Calculated properties

r²SCAN gives Ti$_{4}$Ir$_{5}$Zn [P4/mmm, #123] an interband part of Im ε(ω) at a photon energy of 3 eV of 24 and an interband part of Im ε(ω) at a photon energy of 5 eV of 14.
r²SCAN predicts that MgNiPdAl [F$\bar{4}$3m, #216] has an interband part of Im ε(ω) at a photon energy of 3 eV of 9.2 and an interband part of Im ε(ω) at a photon energy of 5 eV of 6.6.
r²SCAN predicts that CaPtCu [Imma] has an interband part of Im ε(ω) at a photon energy of 3 eV of 11 and an interband part of Im ε(ω) at a photon energy of 5 eV of 5.1.
r²SCAN predicts that Hf2V3Cr [R-3m] has an interband part of Im ε(ω) at a photon energy of 0.5 eV of 78, an interband part of Im ε(ω) at a photon energy of 0.75 eV of 40, an interband part of Im ε(ω) at a photon energy of 1 eV of 27, an interband part of Im ε(ω) at a photon energy of 1.25 eV of 26, an interband part of Im ε(ω) at a photon energy of 1.5 eV of 33 and an interband part of Im ε(ω) at a photon energy of 2 eV of 35.
r²SCAN gives MgIr$_{2}$Al [Fm$\bar{3}$m, #225] an interband part of Im ε(ω) at a photon energy of 3 eV of 13 and an interband part of Im ε(ω) at a photon energy of 5 eV of 6.8.
r²SCAN gives ScNi$_{4}$Sb [F$\bar{4}$3m, #216] an interband part of Im ε(ω) at a photon energy of 3 eV of 17 and an interband part of Im ε(ω) at a photon energy of 5 eV of 8.2.
r²SCAN gives PdTeSe [P2$_{1}$/m, #11] an interband part of Im ε(ω) at a photon energy of 0.5 eV of 59, an interband part of Im ε(ω) at a photon energy of 0.75 eV of 55, an interband part of Im ε(ω) at a photon energy of 1 eV of 54, an interband part of Im ε(ω) at a photon energy of 1.25 eV of 38, an interband part of Im ε(ω) at a photon energy of 1.5 eV of 30 and an interband part of Im ε(ω) at a photon energy of 2 eV of 23.
r²SCAN predicts that Pd2RhGe [Fmmm] has an interband part of Im ε(ω) at a photon energy of 3 eV of 14 and an interband part of Im ε(ω) at a photon energy of 5 eV of 7.5.
r²SCAN predicts that Ti$_{2}$IrB$_{2}$ [P4/mbm, #127] has an interband part of Im ε(ω) at a photon energy of 3 eV of 23 and an interband part of Im ε(ω) at a photon energy of 5 eV of 11.
r²SCAN gives CaNiCuGa [R3m, #160] an interband part of Im ε(ω) at a photon energy of 3 eV of 6.6 and an interband part of Im ε(ω) at a photon energy of 5 eV of 5.0.
r²SCAN gives PdGe$_{4}$ [Ccce, #68] an interband part of Im ε(ω) at a photon energy of 0.5 eV of 106, an interband part of Im ε(ω) at a photon energy of 0.75 eV of 88, an interband part of Im ε(ω) at a photon energy of 1 eV of 69, an interband part of Im ε(ω) at a photon energy of 1.25 eV of 59, an interband part of Im ε(ω) at a photon energy of 1.5 eV of 47 and an interband part of Im ε(ω) at a photon energy of 2 eV of 36.
r²SCAN predicts that MgGa$_{2}$Al [Pnma, #62] has an interband part of Im ε(ω) at a photon energy of 0.5 eV of 125, an interband part of Im ε(ω) at a photon energy of 0.75 eV of 107, an interband part of Im ε(ω) at a photon energy of 1 eV of 95, an interband part of Im ε(ω) at a photon energy of 1.25 eV of 81, an interband part of Im ε(ω) at a photon energy of 1.5 eV of 61 and an interband part of Im ε(ω) at a photon energy of 2 eV of 39.
r2SCAN+rVV10 predicts that Ba$_{5}$AcS$_{6}$ [C2/m, #12] has an interband part of Im ε(ω) at a photon energy of 3 eV of 0.03 and an interband part of Im ε(ω) at a photon energy of 5 eV of 3.2.
r²SCAN predicts that YMgPd4Zn2 [R-3m] has an interband part of Im ε(ω) at a photon energy of 0.5 eV of 55, an interband part of Im ε(ω) at a photon energy of 0.75 eV of 38, an interband part of Im ε(ω) at a photon energy of 1 eV of 31, an interband part of Im ε(ω) at a photon energy of 1.25 eV of 19, an interband part of Im ε(ω) at a photon energy of 1.5 eV of 14 and an interband part of Im ε(ω) at a photon energy of 2 eV of 9.3.
r²SCAN gives Ca$_{5}$Pd$_{6}$Si$_{6}$ [Im$\bar{3}$m, #229] an interband part of Im ε(ω) at a photon energy of 0.5 eV of 19, an interband part of Im ε(ω) at a photon energy of 0.75 eV of 31, an interband part of Im ε(ω) at a photon energy of 1 eV of 13, an interband part of Im ε(ω) at a photon energy of 1.25 eV of 9.9, an interband part of Im ε(ω) at a photon energy of 1.5 eV of 12 and an interband part of Im ε(ω) at a photon energy of 2 eV of 9.1.
r²SCAN predicts that In$_{3}$Ga$_{3}$Sn [P6$_{3}$/m, #176] has an interband part of Im ε(ω) at a photon energy of 0.5 eV of 224, an interband part of Im ε(ω) at a photon energy of 0.75 eV of 129, an interband part of Im ε(ω) at a photon energy of 1 eV of 73, an interband part of Im ε(ω) at a photon energy of 1.25 eV of 55, an interband part of Im ε(ω) at a photon energy of 1.5 eV of 40 and an interband part of Im ε(ω) at a photon energy of 2 eV of 15.
r²SCAN predicts that HfZrAl [P6$_{3}$/mmc, #194] has an interband part of Im ε(ω) at a photon energy of 0.5 eV of 23, an interband part of Im ε(ω) at a photon energy of 0.75 eV of 21, an interband part of Im ε(ω) at a photon energy of 1 eV of 31, an interband part of Im ε(ω) at a photon energy of 1.25 eV of 25, an interband part of Im ε(ω) at a photon energy of 1.5 eV of 24 and an interband part of Im ε(ω) at a photon energy of 2 eV of 19.
r²SCAN gives LaPd$_{2}$Ga$_{5}$ [Immm, #71] an interband part of Im ε(ω) at a photon energy of 0.5 eV of 51, an interband part of Im ε(ω) at a photon energy of 0.75 eV of 40, an interband part of Im ε(ω) at a photon energy of 1 eV of 34, an interband part of Im ε(ω) at a photon energy of 1.25 eV of 34, an interband part of Im ε(ω) at a photon energy of 1.5 eV of 29 and an interband part of Im ε(ω) at a photon energy of 2 eV of 24.
r²SCAN gives Sr$_{2}$PdPtGa$_{4}$ [Amm2, #38] an interband part of Im ε(ω) at a photon energy of 3 eV of 8.6 and an interband part of Im ε(ω) at a photon energy of 5 eV of 4.6.
r²SCAN predicts that CaAu$_{10}$Al$_{2}$ [Fmmm, #69] has an interband part of Im ε(ω) at a photon energy of 3 eV of 6.5 and an interband part of Im ε(ω) at a photon energy of 5 eV of 5.1.
r²SCAN predicts that Sc$_{2}$MgPt$_{2}$ [P4/mbm, #127] has an interband part of Im ε(ω) at a photon energy of 0.5 eV of 85, an interband part of Im ε(ω) at a photon energy of 0.75 eV of 49, an interband part of Im ε(ω) at a photon energy of 1 eV of 38, an interband part of Im ε(ω) at a photon energy of 1.25 eV of 26, an interband part of Im ε(ω) at a photon energy of 1.5 eV of 19 and an interband part of Im ε(ω) at a photon energy of 2 eV of 12.
r²SCAN gives Ba3Ga2Sn4 [C2/m] an interband part of Im ε(ω) at a photon energy of 0.5 eV of 15, an interband part of Im ε(ω) at a photon energy of 0.75 eV of 18, an interband part of Im ε(ω) at a photon energy of 1 eV of 24, an interband part of Im ε(ω) at a photon energy of 1.25 eV of 23, an interband part of Im ε(ω) at a photon energy of 1.5 eV of 21 and an interband part of Im ε(ω) at a photon energy of 2 eV of 22.
r²SCAN gives Rh2NbIn [P4/mmm] an interband part of Im ε(ω) at a photon energy of 0.5 eV of 27, an interband part of Im ε(ω) at a photon energy of 0.75 eV of 31, an interband part of Im ε(ω) at a photon energy of 1 eV of 31, an interband part of Im ε(ω) at a photon energy of 1.25 eV of 34, an interband part of Im ε(ω) at a photon energy of 1.5 eV of 30 and an interband part of Im ε(ω) at a photon energy of 2 eV of 25.
r²SCAN predicts that CaLa$_{3}$Cu$_{2}$ [Pmc2$_{1}$, #26] has an interband part of Im ε(ω) at a photon energy of 0.5 eV of 62, an interband part of Im ε(ω) at a photon energy of 0.75 eV of 47, an interband part of Im ε(ω) at a photon energy of 1 eV of 37, an interband part of Im ε(ω) at a photon energy of 1.25 eV of 35, an interband part of Im ε(ω) at a photon energy of 1.5 eV of 27 and an interband part of Im ε(ω) at a photon energy of 2 eV of 18.
r²SCAN gives AuIn$_{8}$Bi$_{2}$ [C2/m, #12] an interband part of Im ε(ω) at a photon energy of 3 eV of 11 and an interband part of Im ε(ω) at a photon energy of 5 eV of 2.8.
r²SCAN gives La$_{3}$Au$_{2}$Si$_{3}$ [Cmcm, #63] an interband part of Im ε(ω) at a photon energy of 0.5 eV of 41, an interband part of Im ε(ω) at a photon energy of 0.75 eV of 32, an interband part of Im ε(ω) at a photon energy of 1 eV of 21, an interband part of Im ε(ω) at a photon energy of 1.25 eV of 17, an interband part of Im ε(ω) at a photon energy of 1.5 eV of 19 and an interband part of Im ε(ω) at a photon energy of 2 eV of 16.
r²SCAN gives ScNiIrSi3 [I4/mmm] an interband part of Im ε(ω) at a photon energy of 3 eV of 16 and an interband part of Im ε(ω) at a photon energy of 5 eV of 10.
r²SCAN gives Ca2AgAu3 [Cm] an interband part of Im ε(ω) at a photon energy of 3 eV of 5.8 and an interband part of Im ε(ω) at a photon energy of 5 eV of 5.0.
r²SCAN gives Y4PtIn12 [Im-3m] an interband part of Im ε(ω) at a photon energy of 3 eV of 13 and an interband part of Im ε(ω) at a photon energy of 5 eV of 7.0.
r²SCAN gives TiFeNi2 [P4/mmm] an interband part of Im ε(ω) at a photon energy of 3 eV of 23 and an interband part of Im ε(ω) at a photon energy of 5 eV of 8.9.
r²SCAN gives Y$_{4}$AsS$_{3}$ [I4/mmm, #139] an interband part of Im ε(ω) at a photon energy of 3 eV of 2.3 and an interband part of Im ε(ω) at a photon energy of 5 eV of 5.1.
r²SCAN gives Hf$_{4}$Ni$_{3}$Cu [Pmm2, #25] an interband part of Im ε(ω) at a photon energy of 3 eV of 12 and an interband part of Im ε(ω) at a photon energy of 5 eV of 9.4.